Simulation summary

Calculations on ScTa3 (C2/m) with r2SCAN (remark: the magnetic order is undecided) yield a highest magnetic moment on any atom of 0.48 μ_B, a J<sub>s</sub> of 0.10 T, a spin polarization ratio at the Fermi energy (absolute value) of 0.00 % and an E(lowest non-FM order) − E(FM) of 0.0 meV per magnetic atom.
With r2SCAN, we obtain for Ba3CS (C2/m) a formation energy per atom of -1.00 eV atom⁻¹.
With r²SCAN+rVV10, we obtain for BaGe2NbN5 (P21/c) an atomic volume of 14.9 A^3/atom.
Calculations on HfMo2O6 (P42/mnm) with r2SCAN yield a density of 7.29 g/cm³, an energy above the lowest-energy combination of other phases of 116 meV atom⁻¹, an E<sub>coh</sub> of 6.41 eV atom⁻¹ and an electronic DOS g(E<sub>F</sub>) of 0.24 per eV per atom.
With r2SCAN, we obtain for Fe<sub>8</sub>Ni<sub>12</sub>Al<sub>3</sub>B<sub>6</sub> (iron nickel aluminum boride) (Fm-3m) a highest magnetic moment on any atom of 2.41 μ_B, a J<sub>s</sub> of 0.84 T, a spin polarization ratio at the Fermi energy (absolute value) of 27 % and an E(lowest non-FM order) − E(FM) of 37 meV per magnetic atom.
With r2SCAN, we obtain for BaY<sub>2</sub>SnSe<sub>6</sub> (barium yttrium tin selenide) (Pmn2<sub>1</sub>) a density of 5.60 g/cm³, an energy above the lowest-energy combination of other phases of 80 meV atom⁻¹ and an E<sub>coh</sub> of 4.54 eV atom⁻¹.
Calculations on VO(NO<sub>3</sub>)<sub>2</sub> (P4/ncc) with r²SCAN+U+rVV10 yield a formation energy per atom of -0.87 eV atom⁻¹.
Calculations on SrCoN (strontium cobalt nitride) (Cmcm) with HSE06, on the structure from r²SCAN, of the electrons alone, at long wavelengths yield a n (HSE06) of 2.828 and a HSE06 birefringence of 0.366.
With r²SCAN+rVV10, we obtain for Ca<sub>2</sub>ScAsS<sub>2</sub> (P3m1) a magnetic moment of 0.00 μ_B/atom.
Calculations on lithium hexafluoroantimonate (R-3) with r2SCAN yield a G of 20 GPa and an E-modulus of 44 GPa.
When MnUO4 (Imma) is measured, the density is 7.54 g/cm³ (X-ray density). With r²SCAN+U, we obtain for manganese uranate (Imma) a density of 7.59 g/cm³ and an energy above the lowest-energy combination of other phases of -19 meV atom⁻¹.
With r2SCAN, we obtain for the Sc-Ti-Co compound ScTiCo<sub>6</sub> (Fm-3m) a G of 61 GPa and an E-modulus of 164 GPa.